DFT results

LDA run on Ca3CoIn3Sn2 (P-62m) finished: electronic density of states near the Fermi level (within about 0.4 eV) = 0.549 states/eV per atom